TiNbRu4Al2 (P4/mmm) was studied in WC, where its V/N equals 14.1 A^3/atom.